DFT results

| compound | functional | result |
|---|---|---|
| Σ13(320) GB in Mo | LDA (CP2K, on a learned potential's structure) | resistance-area product 0.714 fΩ m² |
| CF₂-loss channel of H₂FSi–CF₃ | CCSD(T) at the basis limit | activation energy barrier 1.287 eV; net energy change on reaction 0.486 eV |
| N hopping along Si⁰-Ge(for Si³⁺)-CH2(for O) at a Si(110)/SiO2 interface, model A (entry 19: Si-Si 2.37 Å, Si-O-Si 139°) at +4.4% strain | PET-MAD (a learned potential) | site energy difference (final site minus initial site) 0.292 eV; migration barrier 3.33 eV |
| S hopping along Si⁰-Si¹⁺-O at a Si(001)/SiO2 interface, model A (entry 29: Si-Si 2.37 Å, Si-O-Si 141°) | PET-MAD (a learned potential) | site energy difference (final site minus initial site) 0.588 eV; migration barrier 1.91 eV |
| Ga_Si defect coordinated to 2 Ti and 2 Si at site 2 in plane 1 of Si/a-Ti₀.₅₀Si₀.₅₀ junction sample 10 | a tunnelling model on r2SCAN (VASP, relaxed) | log₁₀ of the contact resistance-area product in Ω·cm² -8.78 |
| (20-23) grain boundary in ruthenium with sulfur occupying interstitial position 1 | LDA (SIESTA, on a learned potential's structure, single-ζ) | resistance-area product 0.6495 fΩ m² |
| O jump along Ge–CH₂–Si(IV) (substitutional Ge at one Si(IV) site and CH₂ at the O site) in -2.1%-strained amorphous SiO₂ (model B, across 1: Si–O–Si = 114°) | PET-MAD (a learned potential) | site energy difference (final site minus initial site) -0.595 eV; migration barrier 2.36 eV |
| sample 2 of the contact of amorphous Co₀.₅₀Si₀.₅₀ on silicon with Si replaced by As at plane 3, site 3 (4 Si neighbours) | DFT (r2SCAN) | added volume ΔV from the dopant 2.62 Å3; energy retained once the dopant has been removed 0.00027 eV; magnitude of the residual volume change after removing the dopant 0.45 Å3 |
| Ge migration via O-Si⁴⁺-O in amorphous SiO₂ (model E, around site 31, Si-O-Si angles 120° and 120°) | PET-MAD (a learned potential) | formation energy with the atom's chemical potential taken in crystalline Si 3.35 eV; migration barrier 0.952 eV |
| As hopping along Si²⁺-O-Si⁴⁺ at a thick Si(001)/SiO2 interface, model F (across 25: Si-O-Si 159°) at +4.0% strain | PET-MAD (a learned potential) | formation energy with the atom's chemical potential taken in crystalline Si 3.36 eV; site energy difference (final site minus initial site) 0.605 eV |
| C-for-Si substitution at plane 4, site 1 (4-fold coordinated by Si) in wide sample 5 of the a-Ti₀.₅₀Si₀.₅₀-on-Si contact | DFT (r2SCAN) | added volume ΔV from the dopant -15.5 Å3; energy retained once the dopant has been removed -0.00068 eV; magnitude of the residual volume change after removing the dopant 0.25 Å3 |
| Ru (20-23) GB (configuration 2) with a vacancy at its compressed site | PET-MAD (a learned potential) | mean segregation energy ΔE_seg per point defect -2.44 eV; grain boundary energy per unit area 1.55 J/m2; grain boundary excess volume 0.264 Å |